Simulation summary

gaseous Ru(allyl)(CO), name: (allyl)(carbonyl)ruthenium by PBE0-D3(BJ)//ωB97X-D3(BJ) (remark: not checked against measurements) → first vertical ionization energy 7.58 eV, adiabatic ionization potential 7.02 eV, VEA 0.77 eV
gaseous MoCp2Me2, name: bis(cyclopentadienyl)dimethylmolybdenum by PBE0-D3(BJ)//ωB97X-D3(BJ) (remark: not checked against measurements) → first vertical ionization energy 5.98 eV, adiabatic ionization potential 5.78 eV, adiabatic electron affinity (EA_a) 0.11 eV, first VDE of the corresponding monoanion 0.95 eV
gaseous SnH3I, name: trihydridoiodotin by B2GP-PLYP-D3(BJ)//ωB97X-D3(BJ) (remark: not checked against measurements) → first vertical ionization energy 9.45 eV, adiabatic ionization potential 9.11 eV, adiabatic electron affinity (EA_a) 0.85 eV
gaseous Rh(Me-amd)(cod), name: (1,5-cyclooctadiene)(N,N'-dimethylacetamidinato)rhodium by ωB97M-V//ωB97X-D3(BJ) (remark: not checked against measurements) → first vertical ionization energy 6.82 eV, adiabatic ionization potential 6.41 eV